{"formula": "KLi8CuCo5Si5O20", "sg": "Cc", "xc": "r²SCAN+U", "K_0 [GPa]": 83}
{"formula": "BeSiN2", "sg": "Pca21", "xc": "r2SCAN", "K_0 [GPa]": 237}
{"formula": "PaOF3", "sg": "R-3c", "xc": "r²SCAN+rVV10", "K_0 [GPa]": 89}
{"formula": "TaNb2O6", "sg": "P-421m", "xc": "r2SCAN", "K_0 [GPa]": 244}
{"formula": "K3Al2H6F3", "sg": "P6_3/m", "xc": "r²SCAN+rVV10", "K_0 [GPa]": 8}
{"formula": "Pb2Bi2Cu2O4TeSe", "sg": "P4mm", "xc": "r²SCAN+rVV10", "K_0 [GPa]": 52}
{"formula": "Ni2Pt3", "sg": "P-1", "xc": "r2SCAN", "K_0 [GPa]": 227}
{"formula": "Sc2SeSCl2", "sg": "P2/c", "xc": "r²SCAN+D4", "K_0 [GPa]": 30}